Simulation summary

Q: What does dielectric-dependent range-separated hybrid r2SCAN give for substitutional Cu on the Pd site in a freestanding pentagonal PdSe2 monolayer (remark: such values missed their lab check)?
A: The (0/+) charge transition level above the VBM is 0.62 eV, the (0/+) charge transition level below the CBM is 2.18 eV, the ε(+1/0) vs. vacuum is -5.68 eV, the (-/0) charge transition level above the VBM is 2.34 eV, the (-/0) charge transition level below the CBM is 0.47 eV and the ε(0/-1) vs. vacuum is -3.96 eV.